Calculations on the reaction MeOH → OMe* + H* (dissociative adsorption) on bare InAs(110) (1.57 nm² cell) with HSE06-D3(BJ)//r²SCAN+rVV10 (remark: not checked against measurements) yield an adsorption energy before reaction (negative if bound) of -0.88 eV, a reaction energy (from the separated reactants to the product) of 0.28 eV and a reaction energy (from the separated reactants to the product, at the best site found) of -0.08 eV.
With rev-vdW-DF2//r²SCAN+rVV10, we obtain for the etch step (*Ge)2(*GeH)GeBr + HCl(g) → (*Ge)2GeBrCl + *GeH2 (HCl breaking the Ge-Ge dimer bond) on Ge(100)-(2×1), with one H on each dimer atom (1.28 nm² cell) (remark: not checked against measurements) an adsorption energy before reaction (negative if bound) of -0.27 eV, a reaction energy (from the separated reactants to the product) of 0.08 eV and a reaction energy (from the separated reactants to the product, at the best site found) of -0.33 eV.
Calculations on the reaction Si3H8(g) → SiH(SiH3)2* + H* (dissociative adsorption) at facing atoms of two dimer rows (bare Si and bare Si) on bare (001) face of silicon in its (2×1) phase (simulation cell of area 2.36 nm²) with HSE06-D3(BJ)//r²SCAN+rVV10 (remark: not checked against measurements) yield an adsorption energy before reaction (negative if bound) of -1.04 eV.
With HSE06-D3(BJ)//r²SCAN+rVV10, we obtain for the reaction NH3(g) → NH2* + H* (dissociative adsorption; NH2 goes to the Ga atom and H to the N atom) at two bonded surface atoms (bare Ga and bare N) on adsorbate-free GaN(10-10) at an in-plane lattice strain of +1.5% (surface supercell of 1.35 nm²) (remark: not checked against measurements) an adsorption energy before reaction (negative if bound) of -1.59 eV and a reaction energy (from the separated reactants to the product) of -1.99 eV.
Calculations on the reaction N-H* + Al(NMe2)3 → N-Al(NMe2)2* + HNMe2 (first ligand exchange) on β-Si3N4(0001) with 6.0 NH2 and 6.0 NH per nm² (1.50 nm² cell) with RPBE//r²SCAN+rVV10 (remark: not checked against measurements) yield an adsorption energy before reaction (negative if bound) of 0.26 eV, a reaction energy (from the separated reactants to the separated products) of 0.22 eV, a reaction energy (from the separated reactants to the separated products, at the best site found) of 0.05 eV, a reaction energy (from the separated reactants to the adsorbed products, before desorption) of -0.18 eV and a desorption energy of the gaseous product of 0.40 eV.
With r²SCAN+rVV10, we obtain for the reaction N-AlMe2* + NH2 → N-AlMe(NH2)* + Me (ligand's substitution by a radical; following N-H* + AlMe3 → N-AlMe2* + CH4; the grafted Al is bonded to one N and one NH2 of the surface) on AlN(10-10) surface with every top-layer Al capped by one NH<sub>2</sub> and every top-layer N capped by one H (surface supercell of 0.93 nm²) (remark: not checked against measurements) an adsorption energy before reaction (negative if bound) of -0.37 eV, a reaction energy (from the separated reactants to the separated products) of -1.29 eV, a reaction energy (from the separated reactants to the adsorbed products, before desorption) of -1.49 eV and a desorption energy of the gaseous product of 0.21 eV.
Calculations on the reaction O-H* + Ta(NtBu)(NEt2)3 → O-Ta(NtBu)(NEt2)2* + HNEt2 (first ligand exchange) on amorphous HfO<sub>2</sub> surface bearing 6.7 OH groups per nm² (surface supercell of 1.19 nm²) with r²SCAN+rVV10 (remark: not checked against measurements; one patch of a glass that a learned potential made) yield an adsorption energy before reaction (negative if bound) of -1.73 eV and a reaction energy (from the separated reactants to the separated products, at the best site found) of -2.03 eV.
Calculations on the reaction O-InEt2* + O3 → O-InEt(OOOEt)* (oxidant's insertion; following O-H* + InEt3 → O-InEt2* + C2H6; the grafted In is bonded to one O and one OH of the surface) on α-cristobalite SiO2(101) with 4.9 single silanols per nm² (1.63 nm² cell) with RPBE//r²SCAN+rVV10 (remark: not checked against measurements; an electron probably moves on adsorption; the surface has already gained unpaired spins) yield an adsorption energy before reaction (negative if bound) of -0.41 eV.